Computed values

## tetragonal YPt3P (I4mm)
DFT (r2SCAN) results
calculated band gap: 0.0 eV

## cubic IrNi7 (Fm-3m)
hybrid DFT (HSE06) results
formation energy: -0.1 eV/atom

## orthorhombic B4PAs2Sb (Pmm2)
DFT-PBEsol results
remark: doubtful
mean electronic relative permittivity: 10.39
mean lattice thermal conductivity at 300 K: 168.0 W/(m K)
mean lattice thermal conductivity at 300 K with a single isotope of each element: 186.8 W/(m K)
long-wavelength refractive index (mean over directions): 3.224

## hexagonal Ti2SbP (P6_3/mmc)
rSCAN results
density of states within about 0.2 eV of the Fermi level: 0.352 states/eV per atom

## tetragonal W2P (I4/mcm)
TM results
volume: 14 Å³/atom

## CsInBr3 (Imm2), -4.5% biaxial strain in the (001) plane
SevenNet-0 (machine-learned potential) results
volume: 45 Å³/atom

## Ta2Pt3 (I4/mmm)
DFT-PBEsol results
volume: 16 Å³/atom

## tetragonal In2SnPb (I-4m2), uniaxial [010] strain of -1%
DFT (r2SCAN) results
mean transverse strain: 0.411 %